Formula & Case & Theory & Remark & ⁷³Ge principal hyperfine coupling constant of smallest magnitude [MHz] & ⁷³Ge principal hyperfine coupling constant of intermediate magnitude [MHz] & Largest-magnitude principal value of the ⁷³Ge hyperfine tensor [MHz] \\
\hline
Ge (germanium) & Cu on a lattice site, at the measured lattice, charge -2, spin 1/2, about Cs symmetry, nucleus: Ge with 4 Ge at 2.45 to 2.46 Å, 2.46 Å from the atom with the most spin, mean of 2 alike & HSE & probably depends on the cell's size; sensitive to the k-mesh; the isotropic part lacks core polarization & -4.44 & -4.98 & -9.65 \\